crystal  space group  system  theory  remark  result
ZrTiSe4  P2/m  -  HSE12  -  density of states within about 0.4 eV of the Fermi level 0.023 states/eV per atom
Y$_{3}$AuAl$_{3}$Si$_{2}$  P31m  Si$_{i}^{0}$, 27-atom cell  rMS-RPBEl  -  density of states within about 0.4 eV of the Fermi level 0.399 states/eV per atom
Y2MnIr4Si3  P-4m2  -  r2SCAN  not the ground state  density of states within about 0.4 eV of the Fermi level 0.497 states/eV per atom; spin polarisation near the Fermi level -7.22 %; largest spin moment on one atom 3.638 μB
Ti3Ta2NbRu6  I4mm  neutral Ru-on-Ti antisite (site 3 of 3), 24-atom cell  PBEsol  -  density of states within about 0.4 eV of the Fermi level 0.666 states/eV per atom
CaPd$_{2}$GeSi  P4/nmm  Pd$_{Ca}^{0}$, 30-atom cell  optB88-vdW  -  density of states within about 0.4 eV of the Fermi level 0.455 states/eV per atom
ordered In$_{0.2}$Ga$_{0.4}$Al$_{0.4}$As  Cm  -  LDA  -  density of states within about 0.4 eV of the Fermi level 0.468 states/eV per atom
delta′-NbN  -  -  r2SCAN+rVV10  -  density of states within about 0.4 eV of the Fermi level 0.186 states/eV per atom
PtAg$_{8}$  I4/mmm  -  vdW-DF3-opt2  -  density of states within about 0.4 eV of the Fermi level 0.264 states/eV per atom